DFT results

| formula | system | functional | remark | result |
|---|---|---|---|---|
| clean (100)-oriented TiN surface | surface Ti atom (bonded to 5 N, and to N of the adsorbate; 0.3 Å above the adsorbate-free surface's top heavy atom) beside the adsorbed product of the step SiH3* → SiH2* + H* (earlier: SiH3(NiPr2) dissociates at its bond to NiPr2), areal coverage of 0.86 per square nanometer | RPBE ΔSCF on r2SCAN+rVV10 geometries | its lab check passed, but had no case like this; the product may have lower forms | Ti 2p3/2 CLS relative to the substrate component 0.49 eV |
| chlorinated rutile TiO2(110), with 2.6 terminal Cl and 2.6 bridging Cl per nm² | surface Ti atom (bonded to 5 O, and to F of the adsorbate; 2.2 Å below the adsorbate-free surface's top heavy atom) beside reacted F2 (split into 2 × F (on Ti)), coverage 0.87 per nm² | r2SCAN ΔSCF on r2SCAN+rVV10 geometries | its lab check passed, but had no case like this; the substrate's Ti line converged slowly; other products may be lower; less sure, as electrons probably drifted into a level that the hole pulls down; less sure for a transition metal in a compound | Ti 2p3/2 CLS relative to the substrate component 0.45 eV; final-state contribution to the Ti 2p3/2 core-level shift relative to the substrate peak 0.34 eV |
| pristine (001) facet of C54-type TiSi₂ | surface Ti atom (bonded to H and 8 Si, and to Si of the adsorbate; level with the adsorbate-free surface's top heavy atom; one of 2 alike) beside intact adsorbed SiH3, areal coverage of 0.64 per square nanometer | RPBE ΔSCF on r2SCAN+rVV10 geometries | its lab check passed, but had no case like this; the thin slab distorts; the surface is metastable, as it has a lower form | Ti 2p3/2 CLS relative to the substrate component 0.51 eV |